At the MS1 level, a scandium dopant on a tungsten site (Sc_{W}) in orthorhombic WAlO4 in Cmmm (1 of 4 replaced) shows a substitution energy of -3.83 eV.
According to DFT (r2SCAN), a zirconium dopant on a niobium site (Zr_{Nb}) (3-fold site) in rhombohedral HfNb2WC3 in R3m (1 of 14 replaced) has a substitution energy of 0.01 eV.
At the r²SCAN+SOC level, a bismuth dopant on a titanium site (Bi_{Ti}) in cubic Ti3Pt in Pm-3n (1 of 24 replaced) shows a substitution energy of 1.36 eV.
At the DFT (r2SCAN) level, Se substituting for Cu in stannite Cu2ZnSiTe4 in I-42m (1 in 10) shows a substitution energy of 1.89 eV.
According to optPBE-vdW, a vanadium dopant on a lanthanum site in hexagonal La2O3 in P-3m1 (1 of 18 replaced) has a substitution energy of 4.06 eV.
According to PET-OMAD-S (machine-learned potential), a tin dopant on a germanium site (Sn_{Ge}) in tetragonal ZnGeAs2 in P-4m2 (1 of 8 replaced) has a substitution energy of -0.14 eV.
At the DFT (PBEsol) level, Zr substituting for Nb in Nb3In in Pm-3n (1 in 24) shows a substitution energy of -0.20 eV.
According to DFT-LDA, a tantalum dopant on a gallium site (Ta_{Ga}) in tetragonal AgGaS2 (1 of 10 replaced) (remark: doubtful: it includes the strain energy of another functional's geometry) has a substitution energy of 1.40 eV.